Simulation summary

compound & symmetry & case & theory & remark & result \\
\hline
Al1 Bi1 S2 (110) & P2/c, #13 & 9.6 Å film & HSE06 & - & calculated smallest valence-to-conduction band gap at the same k-point 1.336 eV \\
Ir2 Si2 U1 (100) & P4/nmm, #129 & 8.1 Å film & PBEsol+SOC & not the ground state & average DOS within approximately ±0.2 eV of the Fermi level 1.419 states/eV per atom; largest local magnetic moment (spin contribution) 1.379 μB; largest single-atom μ_orb (magnitude) 2.128 μB \\